monoclinic BaCO3 (P21/m), neutral Cu interstitial, 40-atom cell | SCAN+rVV10 | net spin magnetisation per cell: 1 μB | maximum atom-resolved spin moment: 0.368 μB
(100)-oriented RuMnBaP2 surface (I-4m2), 7.8 Å film | WC | electronic density of states near the Fermi level (within about 0.2 eV): 0.647 states/eV per atom | spin polarization near EF: -22.17 % | maximum atom-resolved spin moment: 3.129 μB
AlY2Mg (P4/mmm), point defect Ga_Al, 1 in 8 | PET-OMAD-S (machine-learned potential) | substitutional energy: -0.38 eV
Cu3Ag4 (C2/m) | HISS | computed Eg: 0.00 eV